First-principles data

compound, symmetry, method, calculated VBM–CBM gap [eV], experiment
Li₂Ba₂CeO₅, C2/m, r2SCAN, 2.40, -
CsAgLaBr6, C2, HSE06, 1.26, -
CeEu4S5, I4/mmm, HSE06, 0.00, -
TaBr2F2, Immm, HSE06, 3.05, -
Rb3CuPd2F9, C2/m, r2SCAN, 0.97, -
Ca₃Fe₄V₆O₂₄, P-1, HSE06, 3.75, -
NaCeSnCl₆, P-31c, HSE06, 4.19, -
Sr4CaMn2O6S2, P-4m2, HSE06, 0.76, -
Cs2PoO3, P-3, HSE06, 4.49, -
PS₃F, Pc, HSE06, 3.14, -
verneite (Na₂Ca₃Al₂F₁₄), -, HSE06, 9.60, -
YCoZn, C2/m, r2SCAN, 0.00, -
Cd2SnGeAs4, I-4, GW (G0W0@HSE06), 0.46, -
Zr₃AuO, Cmcm, r2SCAN, 0.00, -
TlNpBr4, C2/c, HSE06, 2.95, -
RbK₂PuI₆, R3, r2SCAN+U, 1.87, -
LuMnF₅, C2/c, HSE06, 5.40, -
Rb₂BaP₂O₇, R32, HSE06, 5.96, -
BaEuPBr, R3m, HSE06, 1.09, -
RhSbSe, Pca2₁, HSE06, 1.17, -
ZnIn₂SnAs₄, I-42m, r2SCAN+rVV10, 0.21, -
Na2Sc(CO3)(PO4), P21/m, HSE06, 6.55, -
Rb₅AgPoO₂, P4/mmm, HSE06, 2.25, -
Ag₆NiF₈, R-3, HSE06, 2.14, -
bct Sn, I4/mmm, HSE06, 0.00, "Sn (α (gray tin), Fd-3m): band gap = 0.0 eV (zero-gap)"
Li10B14O25Br2, F23, HSE06, 7.89, -
C₄H₆ClNO₆S₂, P2₁2₁2₁, r2SCAN+rVV10, 3.64, -
GeSi, Pmma, GW (G0W0@r2SCAN), 1.04, "Si0.5Ge0.5 (alloy, amorphous): optical gap = 1.45 eV (film, hydrogenated a-Si,Ge:H, about 50 at.% Ge, glow discharge, Tauc plot)"
FePaV2O8, Cm, HSE06, 1.90, -
CeGd₃S₄, C2/m, r2SCAN, 0.00, -
Ag2PbSiS4, I222, HSE06, 1.35, Ag2PbSiS4 (orthorhombic): band gap = 1.87 eV
K₂LiCoCl₆, P-3m1, HSE06, 3.27, -